When a free-standing (100) film of 6 cation layers cut from rutile (P42/mnm) SnO2 (2×1 cell, with 3 HF taken up on each face per 30 Å² cell) is calculated with r²SCAN+rVV10 (remark: not checked against measurements), the mean cation Bader charge in cation layer 1 (counted from the surface, mean of both faces) is 2.65 e, the mean cation Bader charge in cation layer 2 (counted from the surface, mean of both faces) is 2.60 e and the mean cation Bader charge in cation layer 3 (counted from the surface, mean of both faces) is 2.60 e.